Computed values

Task: estimate the DFT (PBEsol) result for tetragonal HfO₂(101) surface [P4₂/nmc] (11.7 Å thick film).
Answer: ⟨d_NN⟩ 2.075 angstrom, slab thickness between the outermost nuclei 10.38 angstrom and shortest nearest-neighbor distance 2.052 angstrom

Task: estimate the DFT (PBE) result for orthorhombic IrCoSi₂(010) surface [Pmc2₁] (12.4 Å thick film).
Answer: ⟨d_NN⟩ 2.294 angstrom, slab thickness between the outermost nuclei 11.33 angstrom and shortest nearest-neighbor distance 2.261 angstrom